Simulation summary

Ti2NiAl(100) (I4/mmm, tetragonal) (10.3-Å-thick slab) was studied in DFT-LDA (remark: doubtful: it includes the strain energy of another functional's geometry), where its E_surf equals 2.10 J/m².
The (110) surface of Ni3AuZn2 (P4/mmm) (7.9 Å film) was studied in r2SCAN meta-GGA, where its E_surf equals 1.58 J/m².
Within HSE06 hybrid DFT, Y5S6(010) (C2/m, monoclinic) (17.3-Å-thick slab) (remark: doubtful: it includes the strain energy of another functional's geometry) is found to have an E_surf of 1.45 J/m².
Within r2SCAN meta-GGA, TiVGe(001) (P4/nmm, tetragonal) (14.0-Å-thick slab) is found to have an E_surf of 1.93 J/m².